Computed values

At the DFT (LDA) level, TaIr [P4/mmm] (+1.5% uniaxial strain along [100], other dimensions held) shows a lowest zone-centre optic mode frequency (negative when imaginary) of 123.4 cm-1.
According to HISS, Mg4LaAl3 [P4/mmm] has a theoretical band gap of 0.00 eV.
According to DFT-PBEsol, trigonal Ag2NaTa3O9 (silver sodium tantalum oxide) [P-3m1] has a mean atomic volume of 12.3 Å³/atom.
At the hybrid DFT (HSE06) level, hexagonal InFeO3 (external pressure of 6 GPa) (remark: not the ground state; without LO-TO splitting) shows a maximum zone-center phonon frequency (no LO-TO splitting) of 693 cm-1.